DFT results

With r2SCAN+rVV10, we obtain for C3H5KO4 in P21/c a shear modulus of 10.4 GPa, a Young's modulus (Y) of 27.2 GPa, a ν of 0.31, a ρ_calc of 1.91 g/cm^3, a bulk modulus under hydrostatic loading of 22.7 GPa and a universal elastic anisotropy index of 0.63.
Calculations on RbPu3O9 in P-1 with r2SCAN+U yield an atomic volume of 18 Å³ per atom.
Calculations on ZnY₆S₄ in Cmcm, #63 with DFT (r2SCAN) yield an Y 4d projected DOS at the Fermi level (states/eV per Y atom) of 0.86, a Zn 3d projected DOS at the Fermi level (states/eV per Zn atom) of 0.018 and a S 3p projected DOS at the Fermi level (states/eV per S atom) of 0.069.
Calculations on MnZnBaTe₃ in Cmcm, #63 with r2SCAN+rVV10 yield a 11 component of the elastic stiffness tensor in Voigt notation of 80.1 GPa, a 12 component of the elastic stiffness tensor in Voigt notation of 27.1 GPa, a 13 component of the elastic stiffness tensor in Voigt notation of 20.7 GPa, a 22 component of the elastic stiffness tensor in Voigt notation of 54.5 GPa, a 23 component of the elastic stiffness tensor in Voigt notation of 21.7 GPa and a 33 component of the elastic stiffness tensor in Voigt notation of 60.2 GPa.